Simulation summary

The reaction Cu(THF)* + THF(g) → Cu(THF)2* at a top Cu atom (originally bonded to 3 Cl) on CuCl(110) (1.60 nm² cell) was studied in r²SCAN+rVV10 (remark: not checked against measurements; a state may be metastable; the whole slab distorted, so it may not be the real surface), where its reaction energy of the ligand uptake step equals -0.46 eV.
Within PBEsol on HSE06 geometries, the F_{O}–Sc_{Hf} pair in m-HfO2 (charge +1, spin 1/2, on the O site with 3 Hf at a mean 2.08 Å, about C1 symmetry, nucleus: Sc with 6 O at 2.09 to 2.21 Å and 1 F at 2.19 Å, part of the defect, 2.16 Å from the atom with the most spin) is found to have a Voronoi spin population of the atom of -0.005 electrons.
Within r²SCAN with semicore states, an O atom (bonded to 3 In and 1 Ga at 1.87 to 2.23 Å) in a-In–Ga–Zn–O with cation ratio In:Ga:Zn = 2:1:3 (defect-free quenched configuration #3) (remark: such values missed their lab check; a learned potential made the glass) is found to have a ¹⁷O C_Q of 3.54 MHz.
Within r²SCAN with a full core hole, an O atom (neighbours Ga at 1.83 Å (which has 4 O), Ga at 1.90 Å (4 O), In at 2.26 Å (6 O)) in amorphous In-Ga-Zn oxide (In:Ga:Zn = 1:3:2) (defect-free, quenched sample 7, 1 eV broadening, energy scale calibrated to ZnO's measured peak) (remark: such values missed their lab check; a learned potential made the glass) is found to have a X-ray absorption onset E_onset at the O K edge (0.25 Mb criterion) of 532.34 eV, a centre of gravity of the oxygen K-edge X-ray absorption spectrum over 528–548 eV of 538.47 eV, a 1st peak energy in O K-XANES (of 2 peaks) of 534.2 eV and an O K-edge absorption peak energy (2nd of 2 peaks) of 539.1 eV.
aqueous-phase scission of the hafnium–oxygen bond in HfF3-OHf(OH)3 (a molecular model for HfO2) by H2O2 (whose oxygen–oxygen bond stays intact) (1 M etchant, 3 more waters treated explicitly, bond from the metal to the incoming group forms first) was studied in r²SCAN-D4/SMD//B3LYP-D4 (remark: this method missed its lab check; the metal has fewer neighbors than in many solids, so may react far more easily than its film; the metal may hold too few waters; ωB97M-V's barriers on metals are below measured ones; forms with a further bridge, which can be much lower, were left out), where its maximum Gibbs energy rise from the reactants or any minimum to a later transition state at 25 °C equals 56.0 kJ mol⁻¹ and its log10 of the pseudo-first-order Eyring rate constant per bond in s⁻¹ at 25 °C and 1 mol/L etchant equals 3.0.
The ligand transfer F* + AlCl3 → Cl* + AlFCl2, which hands Cl to a top In atom (originally bonded to 6 F) on InF3(01-12) (1.17 nm² cell) was studied in rev-vdW-DF2//r²SCAN+rVV10 (remark: r2SCAN+rVV10 missed its lab check on barriers; a higher saddle may lie on the way; a lower path may exist; a more strongly bound state lies off this path), where its max_(i<j) (Ej − Ei) along the reaction path, including desorption equals 1.63 eV.
A gain peak (mostly the Ge-H stretch of GeH bonded to three Si) in the infrared difference spectrum (after less before, reacting groups only, field normal to the surface, 20 cm-1 line width) of the step H2O(g) → OH* + H* (at the two atoms of one dimer (bare Si and bare Ge)) on (2×1) reconstruction of clean Si(001) (2.4 nm² surface cell) was studied in r²SCAN+rVV10 (remark: not checked against measurements; the product may have lower forms), where its increase in infrared intensity per cell (equivalent single line of the same height) equals 24 km/mol.
Within RPBE, diffusion of the substitutional Ru–V_Ni complex along the [1-10]-axis Σ3 (112) symmetric tilt grain boundary of NiAl (CsCl type) (remark: not checked against measurements; may depend on the cell's width) is found to have a segregation energy of the defect from the NiAl lattice interior (negative = trapped at the boundary) of -0.02 eV.
Within r²SCAN with semicore states, a Ga atom (bonded to 5 O at 1.88 to 2.12 Å) in a-In–Ga–Zn–O with cation ratio In:Ga:Zn = 1:4:1 (defect-free quenched configuration #4) (remark: such values missed their lab check; a learned potential made the glass; the sign means little, as η is near 1) is found to have a C_Q (e²qQ/h) of ⁷¹Ga of -11.2 MHz.
a freestanding (010)-oriented Hf0.5Zr0.5O2 thin film 2 cation layers thick, cut from the ferroelectric orthorhombic Pca2_1 phase (polar axis c, Hf and Zr in alternating planes, in-plane lattice relaxed, areas as cut, bare) was studied in HSE06 on r²SCAN+rVV10 geometries (remark: not checked against measurements; the film left that phase as it relaxed, and what it became depends on the search), where its surface excess energy per unit area relative to the parent crystal, averaged over both sides equals 0.629 J/m^2 and its E_rel (reference: bulk monoclinic P21/c) equals 587.7 meV per cation.
Within DFT-r2SCAN, a Zn atom (bonded to 4 O; 2.49 Å from the defect) at interstitial H (charge -1; as a hydroxyl; nearest metals Zn at 2.5 Å, Zn at 2.5 Å, Zn at 2.5 Å, Zn at 2.6 Å and Zn at 3.1 Å) in amorphous indium zinc oxide with an atomic In:Zn ratio of 1:5 (remark: not checked against measurements; a learned potential made the glass; it may ionize in a larger cell; metals trap two of the electrons, and in HSE06 such forms are almost never as stable as charge +1; without the cell's charged background, about 0.2 eV higher per unit of positive charge; with the core hole its sign may differ) is found to have an initial-state contribution to the Zn 1s binding energy shift from the average over Zn atoms in the defect-free film of -0.26 eV and an initial-state Zn 1s core-level binding energy shift relative to the same atom in the defect-free structure of 0.15 eV.
An ordered monolayer of the carboxylic acid C5H10O2 (R-COOH → RCOO* + ½ H2, R = butyl) on clean Ti(0001) single-crystal surface (molecules packed at 3.85 per nm², 2 to a cell) was studied in optB88-vdW on rev-vdW-DF2 geometries (remark: not checked against measurements; r2SCAN+rVV10's magnetism here may be an artefact; noisy by about 0.05 eV), where its substrate workfunction (WF) before SAM deposition equals 4.58 eV.